* monoclinic F2 Li2 O4 P1 V1 (P21/m): r2SCAN+U density 2.63 g/cc, formation energy with respect to competing phases 43 meV atom⁻¹
* monoclinic In1 Rb1 Te2 (C2/c): r2SCAN+rVV10 modulus of rigidity 5 GPa, Young's modulus of elasticity 14 GPa
* tetragonal ordered Ta0.125Nb0.875Mn2Sn (I4mm): DFT-r2SCAN bulk modulus K 101 GPa
* orthorhombic La2 Ni5 Sc3 (Pmm2): DFT-r2SCAN ΔEf -0.35 eV per atom
* monoclinic C23 F12 K2 N1 P1 Si1 (Pm): r2SCAN+rVV10 density 2.29 g/cc, formation energy with respect to competing phases 34 meV atom⁻¹, cohesive energy (E_coh) 6.32 eV per atom
* rhombohedral Cr1 Li1 O6 Tc2 (R3): r2SCAN+U calculated band-gap energy 1.71 eV
* trigonal S3 Se3 Th1 Zr2 (P31m): DFT-HSE06 calculated band-gap energy 1.99 eV
* orthorhombic Li7 O3 (Pmmn): DFT-r2SCAN density 1.68 g/cc, cohesive energy (E_coh) 3.72 eV per atom, density of states at the Fermi level 0.049 per eV per atom